Li₅NpO₆ in C2/m; r²SCAN with spin-orbit coupling; valence-band-edge spin splitting calculated with r²SCAN: 0.000 meV; Rashba parameter at the VBM (r2SCAN): 0.00 eV Å; CBM spin splitting (r2SCAN): 0.000 meV; r2SCAN Rashba coefficient αR at the CBM: 0.00 eV Å; valence-band-edge valley splitting calculated with r²SCAN: 0.000 meV
α-HfNBr, (001)-oriented surface; band alignment in G0W0 (on r²SCAN's bands); E_vac − E_VBM at the G0W0 level: 7.18 eV; EA (G0W0, most stable surface): 3.66 eV
KSc₂F₇ in Cmmm; DFT-PBEsol; mass density: 3.13 g/cm³
C: diamond with 4 H added, in charge state −1, structure 3a6ad1; PBEsol; energy relative to the starting structure: -5.35 eV
Cs₃InI₄ in R3m; DFT-HSE06; calculated minimum direct band gap: 3.55 eV
Mg₂PtZn in Fm3̄m; DFT-r2SCAN; total magnetic moment per atom: 0.0 μB/atom
Na2WO4 in Fddd; DFT-r2SCAN; total magnetic moment per atom: 0.0 μB/atom
GaTeCl in Pnnm; r²SCAN+rVV10; formation energy per atom: -0.9 eV/atom
Li₂PtSi₃ in P6₃/mmc; DFT-r2SCAN; volume: 14 Å³/atom
Rb₆Ba₃P₄S₁₆ in P4̄2m; r²SCAN+rVV10; formation energy per atom: -1.3 eV/atom
BaGa2SiTe6 in C2/c; r²SCAN+rVV10; total magnetic moment per atom: 0.0 μB/atom
NbSiSb in P4/nmm, (001) surface; DFT-r2SCAN; Ea(H₂(g) dissociative adsorption, r2SCAN): 1.16 eV; DFT-r2SCAN transition-state energy for bond cleavage in H₂: 1.16 eV; EFS(H₂ dissociation, adjacent fragments, r²SCAN): 0.34 eV
threefold F in HfO2, 3 nm on 1.4 nm of SiO2 with a dipole of −0.2 V; DFT-PBEsol; equivalent oxide thickness teq: 2.08 nm
CrRhSb in Pnma; DFT-r2SCAN; volume: 18 Å³/atom
Na6AuSc5O12 in P-1; DFT-r2SCAN; mass density: 4.36 g/cm³; energy above the convex hull of competing phases: 45 meV/atom
CaAu in Pnma; DFT-PBE; mass density: 7.65 g/cm³; energy above the convex hull of competing phases: -41 meV/atom; cohesive energy Ec: 3.29 eV/atom; electronic DOS g(EF): 0.49 per eV per atom